DFT results

Calculations on the (11-21) surface of ScHfTaO6 (P321) with r2SCAN meta-GGA yield a surface energy of 1.43 J/m2. Calculations on the (151) surface of Ti5Ir (Cmmm) with r2SCAN meta-GGA yield a surface energy of 2.16 J/m2. Calculations on N2Tm3(10-11) surface (P-3m1) with r2SCAN+rVV10 yield a surface energy of 1.64 J/m2. With r2SCAN+rVV10, we obtain for the (103) surface of PbCu2S2 (Pnma) a surface energy of 0.60 J/m2. With r2SCAN meta-GGA, we obtain for the (221) surface of Cu5Al3 (Cmmm) a surface energy of 1.36 J/m2. With r2SCAN+rVV10, we obtain for CsF5Te(102) surface (Pnma) a surface energy of 0.21 J/m2. Calculations on the (001) surface of CaZnF4 (I41/a) with r2SCAN meta-GGA yield a surface energy of 0.60 J/m2. Calculations on Cr2O4Si(010) surface (Fddd) with r2SCAN meta-GGA yield a surface energy of 1.04 J/m2. With r2SCAN meta-GGA, we obtain for MAX-phase CGeV2(10-11) surface a surface energy of 2.05 J/m2. Calculations on Be2MgZr2(211) surface (P4/mbm) with r2SCAN meta-GGA yield a surface energy of 1.90 J/m2. Calculations on the (100) surface of Pt8Ge (I4/mmm) with r2SCAN meta-GGA yield a surface energy of 1.69 J/m2. With r2SCAN+rVV10, we obtain for Ba2Sb2Zn(130) surface (Ibam) a surface energy of 0.56 J/m2. With r2SCAN meta-GGA, we obtain for HfIrV(031) surface (Imma) a surface energy of 3.03 J/m2. Calculations on 2H delafossite AlCuO2(10-10) surface with r2SCAN+rVV10 yield a surface energy of 1.37 J/m2. With r2SCAN+rVV10, we obtain for Al2MgSe4(100) surface (I-4) a surface energy of 0.73 J/m2. Calculations on Os5Ta16W11(211) surface (Im-3m) with r2SCAN meta-GGA yield a surface energy of 3.50 J/m2.